| compound | space group | system | theory | remark | result |
|---|---|---|---|---|---|
| Ge1 N1 Zr3 | Cmcm | hafnium substituting for zirconium (14-fold site), 1 in 18 | r2SCAN+SOC | - | substitution energy 0.1 eV |
| RbK2OsO4 | I-4m2 | (100) surface, 15.8 Å film | r²SCAN | - | magnetic moment 0.1 μB per atom |
| Co1 Cu2 Ni3 (11-20) | P3m1 | 6.2 Å film | r²SCAN | - | computed band gap 0.0 eV |
| Y2Rh2Zn | Immm | (010) surface, 11.6 Å film | r²SCAN | - | surface energy 1.5 J/m² |
| Ba2 Pd4 Sn3 Sr1 | P-4m2 | neutral vacancy on the palladium sublattice (site 3 of 3), 30-atom cell | HSE06 | - | density of states within about 0.4 eV of the Fermi level 0.531 states/eV per atom |
| Ag1 Ga2 Pt1 Sr1 (100) | P4/nmm | 4.4 Å film | r2SCAN+SOC | - | density of states within about 0.2 eV of the Fermi level 0.493 states/eV per atom |
| ordered Hf0.75Zr0.25S0.25Se1.75 | P3m1 | tellurium substituting for selenium (site 7 of 7), 1 in 21 | rVV10 | - | substitution energy 0.9 eV |
| Ba1 Ga1 Pt1 | P213 | neutral barium self-interstitial, 24-atom cell | GGA-PBEsol | - | largest shift of a host atom 1.655 Å |
| Ga1 Mg1 Ru1 (110) | I4mm | 9.0 Å film | r²SCAN | - | work function 4.2 eV |
| chalcopyrite AgAlSe2 | - | sodium substituting for silver, 1 in 10 | r²SCAN | - | substitution energy -1.8 eV |
| Au1 Cu2 Sn3 | P-3m1 | indium substituting for tin (site 2 of 3), 1 in 18 | r2SCAN+SOC | - | density of states within about 0.4 eV of the Fermi level 0.318 states/eV per atom |
| Pu1 Ru1 (110) | Pm-3m | 9.4 Å film | r²SCAN | doubtful | work function 3.0 eV |